DFT results

When the reaction SiH2I2(g) → SiH2I* + I* (dissociative adsorption) at neighbouring atoms of two dimers in one row (bare Si and bare Si) on hydrogen-passivated (2×1) reconstruction of the silicon (001) surface, outside the reaction site (2.36 nm² slab cell) is calculated with r2SCAN+rVV10, the Si-Si bond length of the newly formed bond in the product is 2.35 Å and the length of the newly formed I-Si bond in the product is 2.49 Å.